Formula & Space group & System & Theory & V/N [Å³ per atom] \\
\hline
W$_3$GeSi$_5$ & Cm, monoclinic & +1.2% biaxial strain in the (001) plane & DFT-PBEsol & 14 \\
WTiSi4 & Cmme & - & DFT-PBE & 14 \\